First-principles data

PdCu4Ag2In2 [C2/m] / PET-OMat-S (machine-learned potential) / lowest zone-centre optic mode frequency (negative when imaginary): 59.41 cm-1
MnRh2In [P4/mmm], +2% biaxial strain in the (001) plane, other dimensions held / DFT (PBEsol) / lowest zone-centre optic mode frequency (negative when imaginary): 119.7 cm-1